Calculated properties

1. Hf3ZrO8 (space group I-42m, tetragonal): PET-OMAD-S (machine-learned potential) energy of mixing from HfO2 and ZrO2 in the P42/nmc structure 0.344 meV/atom
2. HfZr3O8 (space group I-42m, tetragonal): PBE energy of mixing from HfO2 and ZrO2 in the P42/nmc structure 0.621 meV/atom